DFT results

According to SevenNet-0 (machine-learned potential), Zr$_4$CN$_3$ (space group Pm$\bar{3}$m) has an energy relative to the composition-weighted average of ZrN and ZrC in their Fm$\bar{3}$m forms of -38.67 meV/atom.